FeGa3 [P42/mnm], (111) surface, no spin by DFT (r2SCAN) (remark: may be polar) => surface energy 1.40 J/m²
MgC7 [Cmmm] by DFT (r2SCAN) => density 2.52 g/cm³, energy above competing phases 216 meV/atom, cohesive energy 6.66 eV/atom, states at Fermi level 0.18 per eV per atom
Pd₂Si [P6̄2m] by DFT (r2SCAN) => shear modulus 54 GPa, Young's modulus 147 GPa
Cu₃Al₂IrO₆ [C2/m] by r2SCAN+U => energy of formation -1.79 eV per atom